Computed values

As2Ti6Zn (space group P-62m, hexagonal)
functional: r2SCAN
electrons per atom (filled shells, Ti 3d): 3.0
band centre from the Fermi level (filled shells, Ti 3d): -1.35 eV
electrons per atom (filled shells, Zn 3d): 9.9
band centre from the Fermi level (filled shells, Zn 3d): -7.38 eV
electrons per atom (filled shells, As 4s): 1.6
band centre from the Fermi level (filled shells, As 4s): -11.90 eV

As4P2Pd6Sr3 (space group Immm, orthorhombic)
functional: r2SCAN
reflectance (450 nm): 43 %
reflectance (550 nm): 45 %
reflectance (633 nm): 50 %
reflectance (650 nm): 49 %

YZr3 (space group Cmcm, orthorhombic)
functional: r2SCAN
remark: metallic, and in good metals electrons carry most of the heat
bulk over shear modulus: 1.82
longitudinal sound speed: 4.76 km/s
transverse sound speed: 2.68 km/s
mean sound speed: 2.98 km/s
Debye temperature: 303 K
minimum lattice thermal conductivity: 0.65 W/(m K)

Pd5Zn (space group C2/m)
functional: r2SCAN
colour CIELAB (L*): 85
colour CIELAB (a*): 0.00
colour CIELAB (b*): 5
colour CIELAB (C*): 5

Ir7Rh (space group Fm-3m, cubic)
functional: r2SCAN
calculated band gap with spin-orbit coupling: 0.00 eV

Na2NpTe3 (space group C2/m, monoclinic)
functional: r2SCAN+rVV10
sizes of spin moments (with spin-orbit coupling, Np): 3.09 μB

Ba6Cl2O12PtRu2 (space group P-3m1, trigonal)
functional: r2SCAN
Curie Weiss temperature: -47 K

CoIr (space group C2/m, monoclinic)
functional: r2SCAN + SOC
magnetic anisotropy constant: 18.4 MJ/m³
magnetic anisotropy energy: 2.9 meV per magnetic atom
magnetic anisotropy field: 40 T
magnetic hardness parameter: 4.16
bound on the energy product: 266 kJ/m³
spin magnetisation: 1.16 T

Ag5Ca3F12 (space group P-62m, hexagonal)
functional: HSE06
calculated band gap: 0.5 eV

Sc3CoAl3Si2 (space group P-62m)
functional: r2SCAN
permittivity at 633 nm (ε1): 10
permittivity at 633 nm (ε2): 24

Rb2Te4TmY (space group P2/m, monoclinic)
functional: r2SCAN+rVV10
distance to the next valence band: 0.00 eV

Li2Hg(HF2)F4 (space group C2/m)
functional: r2SCAN
mean Bader charge (Li): 0.92 e
mean Bader charge (Hg): 1.62 e
mean Bader charge (H): 0.73 e
mean Bader charge (F): -0.70 e